{"compound": "Ta₂N (tantalum heminitride)", "space_group": "P3̄1m", "system": "(101̄0) face, 13.7 Å thick film", "method": "PBEsol", "surface energy [J m-2]": 3.2}
{"compound": "argutite (germanium(IV) oxide)", "system": "(100) face, 11.1 Å thick film", "method": "PBEsol", "surface energy [J m-2]": 1.1}
{"compound": "B20 CoSi", "space_group": "P213", "system": "(001) surface, 11.0 Å film", "method": "PBEsol", "surface energy [J m-2]": 2.2}
{"compound": "GaInPSb", "space_group": "R3m", "system": "(11-20) surface, 4.2 Å film", "method": "PBE", "remark": "doubtful: it includes the strain energy of another functional's geometry", "surface energy [J m-2]": 0.4}
{"compound": "CuMnAs (100)", "space_group": "P4/nmm", "system": "3.5 Å thick film", "method": "PBEsol", "remark": "not the ground state", "surface energy [J m-2]": 1.1}
{"compound": "face-centered cubic metallic silver (111)", "system": "7.0 Å thick film", "method": "WC", "remark": "doubtful: it includes the strain energy of another functional's geometry", "surface energy [J m-2]": 1.0, "experimental value": "Ag (Fm-3m): mean surface energy 1.1 J/m² (solid-vapour, at the melting point)"}
{"compound": "MgNiO₂ (112̄0)", "space_group": "R3̄m", "system": "7.4 Å thick film", "method": "rigid-ion Morse (force field)", "surface energy [J m-2]": 2.0}
{"compound": "In₃PAs₂ (100)", "space_group": "I4̄m2", "system": "6.4 Å thick film", "method": "PET-OMat-S (machine-learned potential)", "surface energy [J m-2]": 0.5}
{"compound": "Pb₂TeS (110)", "space_group": "P4/mmm", "system": "12.6 Å thick film", "method": "PET-OMat-S (machine-learned potential)", "surface energy [J m-2]": 0.0}
{"compound": "CdSbS₂Cl (001)", "space_group": "Pnma", "system": "19.2 Å thick film", "method": "LDA", "surface energy [J m-2]": 0.5}
{"compound": "InAlN₂ (110)", "space_group": "I4̄2d", "system": "6.6 Å thick film", "method": "MACE-MPA-0 (machine-learned potential)", "surface energy [J m-2]": 1.7}
{"compound": "NaLaCd4P4", "space_group": "P2/m", "system": "(100) surface, 21.0 Å film", "method": "SevenNet-0 (machine-learned potential)", "surface energy [J m-2]": 0.3}
{"compound": "Zr₂CN (110)", "space_group": "P4/mmm", "system": "9.2 Å thick film", "method": "r2SCAN+SOC", "remark": "doubtful: it includes the strain energy of another functional's geometry", "surface energy [J m-2]": 1.5}
{"compound": "Cd₂SeTe (112̄0)", "space_group": "P3m1", "system": "6.8 Å thick film", "method": "revPBE", "surface energy [J m-2]": 0.2}
{"compound": "HfTiO₄ (hafnium titanate)", "space_group": "P2₁", "system": "(100) face, 14.6 Å thick film", "method": "PBEsol", "surface energy [J m-2]": 1.4}
{"compound": "alpha-TiPt (100)", "system": "13.7 Å thick film", "method": "PBEsol", "surface energy [J m-2]": 2.1}